According to HSE06, interstitial O in wurtzite AlN in P63mc (charge -1, spin 1/2, about Cs symmetry, nucleus: Al with 4 N at 1.77 to 1.91 Å, 1.77 Å from the atom with the most spin) (remark: this charge is never the stable one; the isotropic part lacks core polarization) has a principal ²⁷Al hyperfine value (smallest in size) of -24.2 MHz, a principal ²⁷Al hyperfine value (middle in size) of -30.2 MHz and a principal ²⁷Al hyperfine value (largest in size) of -31.0 MHz.
At the HSE06 level, Hf on Al's site in α-Al2O3 in R-3c (charge 0, spin 1/2, about C3 symmetry, nucleus: Al with 6 O at 1.86 to 2.00 Å, 2.78 Å from the atom with the most spin) (remark: the isotropic part lacks core polarization) shows a principal ²⁷Al hyperfine value (smallest in size) of -3.34 MHz, a principal ²⁷Al hyperfine value (middle in size) of -6.76 MHz and a principal ²⁷Al hyperfine value (largest in size) of -6.76 MHz.
At the HSE06 level, the Al(Si) defect in beta-trisilicon tetranitride (charge 0, spin 1/2, about Cs symmetry, nucleus: Al with 4 N at 1.81 to 1.91 Å, part of the defect, 1.91 Å from the atom with the most spin) (remark: the isotropic part lacks core polarization) shows a principal ²⁷Al hyperfine value (smallest in size) of -18.3 MHz, a principal ²⁷Al hyperfine value (middle in size) of -19.4 MHz and a principal ²⁷Al hyperfine value (largest in size) of -19.8 MHz.
According to HSE06, the Al(C) defect in cubic diamond (carbon) (charge 0, spin 1/2, about C3v symmetry, nucleus: Al with 4 C at 1.77 to 1.84 Å, part of the defect, 1.84 Å from the atom with the most spin) (remark: the isotropic part lacks core polarization) has a principal ²⁷Al hyperfine value (smallest in size) of 5.12 MHz, a principal ²⁷Al hyperfine value (middle in size) of -67.9 MHz and a principal ²⁷Al hyperfine value (largest in size) of -67.9 MHz.
At the HSE06 level, a nearest-neighbor Al(Ga)–V(Ga) pair in β-gallia (charge -1, spin 1, on the Ga site with 4 O at a mean 1.84 Å and the Ga site with 4 O at a mean 1.84 Å, about C2h symmetry, nucleus: Al with 6 O at 1.91 to 1.98 Å, part of the defect, 3.73 Å from the atom with the most spin) (remark: the isotropic part lacks core polarization) shows a principal ²⁷Al hyperfine value (smallest in size) of 0.18 MHz, a principal ²⁷Al hyperfine value (middle in size) of -1.00 MHz and a principal ²⁷Al hyperfine value (largest in size) of -1.01 MHz.
At the HSE06 level, Al on Si's site next to a vacancy of Si in diamond cubic Si in Fd-3m (charge -2, spin 1/2, about C2h symmetry, nucleus: Al with 6 Si at 2.70 to 2.74 Å, part of the defect, 2.73 Å from the atom with the most spin) (remark: the isotropic part lacks core polarization) shows a principal ²⁷Al hyperfine value (smallest in size) of -64.4 MHz, a principal ²⁷Al hyperfine value (middle in size) of -67.6 MHz and a principal ²⁷Al hyperfine value (largest in size) of -69.9 MHz.